Computed values

| Crystal | Symmetry | Method | Remark | Energy of mixing from ZrTiO4 and HfTiO4 in the P2/c structure [meV/atom] |
|---|---|---|---|---|
| HfZrTi2O8 | P2 | r2SCAN0 | doubtful: it includes the strain energy of another functional's geometry | 2.860 |